DFT-PBEsol predicts that Sr2BiI in P4/mmm (on the lattice of Ca2BiI) has a density of states within about 0.2 eV of the Fermi level of 0.164 states/eV per atom, a mean Fermi velocity of 4.008 10⁵ m/s, a shear modulus (Hill average) of 19.43 GPa, a Young's modulus (Hill average) of 51.59 GPa, an elastic constant C11 of 66.93 GPa and an elastic constant C12 of 58.22 GPa.
SCAN+rVV10 predicts that tetragonal ZrCoZn5 in P4/mmm, tetragonal (-2.4% biaxial strain in the (001) plane) has a density of states within about 0.2 eV of the Fermi level of 0.671 states/eV per atom.